Calculated properties

Formula, System, Theory, Remark, "G_rel of the product complex (25 °C, reference: infinitely separated reactants) [kJ mol⁻¹]"
"reaction Si(OSiH3)3-OH + HO2⁻ (aq, Si-O cleavage, anion O-O bond kept, SiO2 cluster model)", "microsolvated by 3 extra waters, 1 mol/L etchant, associative route", ωB97M-V/C-PCM//B3LYP-D4, this method missed its lab check, 15.7
the aqueous cleavage of the Si-Si bond of SiH(SiH3)2-SiH3 (a cluster model of silicon) by OH⁻, "2 further explicit waters, etchant at 1 mol/L, associative path", ωB97M-V/SMD//B3LYP-D4, this method missed its lab check, -63.7
aqueous etching of the Si-P bond in a SiH2(OH)-PH2 cluster modelling P-doped silicon by anionic NH2O⁻, "microsolvated by 3 extra waters, 1 mol/L etchant, associative route", LC-ωPBE-D3(BJ)/SMD//B3LYP-D4, this method missed its lab check, -69.9
Si–N bond cleavage by aqueous NH2O⁻ in the silicon nitride cluster model Si(NH2)3-N(SiH3)2, "microsolvated by 3 extra waters, 1 mol/L etchant, associative route", ωB97M-V/SMD//B3LYP-D4, this method missed its lab check, -17.7
Ti-O bond breaking by HF2⁻(aq) in TiO2 modeled as a Ti(OH)3-OTi(OH)3 cluster, "extra explicit waters: 2, etchant: 1 M, path: new group binds to the metal first", ωB97M-V/C-PCM//B3LYP-D4, "this method missed its lab check; includes the metal's uptake of water; the metal may hold too few waters; forms with a further bridge, which can be much lower, were left out", -38.4
the aqueous cleavage of the Si-N bond of Si(CH3)(OH)2-NHSiH3 (a cluster model of SiCN) by F⁻ with NH4⁺, "3 further explicit waters, etchant at 1 mol/L, its parts already together, associative path", r²SCAN-D4/SMD//B3LYP-D4, this method missed its lab check, -16.5
"aqueous cleavage of the Si-O bond of SiF-O at a corner of the prism Si6O9, on the edge between its two triangles, whose other corners bear H (a cluster model of SiO2) by water (helped by H3PO4)", "microsolvated by 3 extra waters, 1 mol/L etchant, associative route", ωB97M-V/C-PCM//B3LYP-D4, this method missed its lab check, 20.4
In-N bond breaking by OH⁻(aq) in InN modeled as an InCl2(H2O)-NH2 cluster, "explicit solvation by 3 extra waters, 1 molar etchant, hydrolytic mechanism", LC-ωPBE-D3(BJ)/SMD//B3LYP-D4, this method missed its lab check; includes the metal's uptake of water; the metal may hold too few waters, -8.9
hydrolysis of the Si–O bond in the SiO2 cluster model Si(OH)2F-OSi(OH)3 by H2O in aqueous solution, "pure water, 2 explicit water molecules added, via the associative pathway", LC-ωPBE-D3(BJ)/SMD//B3LYP-D4, this method missed its lab check, 23.4
neutral hydrolysis of the Si–O bond in the Al silicate model cluster Si(OH)3-OAl(OH)2(H2O) in water, "pure water, 3 explicit water molecules added, via the associative pathway", r²SCAN-D4/SMD//B3LYP-D4, "this method missed its lab check; includes the metal's uptake of water; the metal may hold too few waters; forms with a further bridge, which can be much lower, were left out", -11.7
"scission of the Hf–O linkage in Hf(OH)3–OAl(OH)2(H2O) (cluster representing doped or mixed HfO2) by H2O2 in water, with no O–O cleavage of the etchant", "extra explicit waters: 3, etchant: 1 M, path: new group binds to the metal first", LC-ωPBE-D3(BJ)/SMD//B3LYP-D4, "this method missed its lab check; includes the metal's uptake of water; the metal may hold too few waters; forms with a further bridge, which can be much lower, were left out", -71.4
the aqueous cleavage of the Si-Si bond of SiF3-SiH3 (a cluster model of silicon) by water, "3 further explicit waters, in pure water, associative path", ωB97M-V/C-PCM//B3LYP-D4, this method missed its lab check, -89.2
the aqueous cleavage of the Si-N bond of Si(NHSiH3)(OH)2-NHSiH3 (a cluster model of silicon nitride) by HF2⁻ with NH4⁺, "3 further explicit waters, etchant at 1 mol/L, its parts already together, associative path", PBE0-D3(BJ)/SMD//B3LYP-D4, this method missed its lab check, -22.6
acid hydrolysis of the Si–O bond in the SiO2 cluster model Si(OH)F2-OSiH3 by aqueous H3O⁺, "1 extra explicit H2O, 1 M etchant, associative mechanism", ωB97M-V/SMD//B3LYP-D4, "this method missed its lab check; with so few waters the separated reactants lie too high, so the etchant seems too reactive", 51.4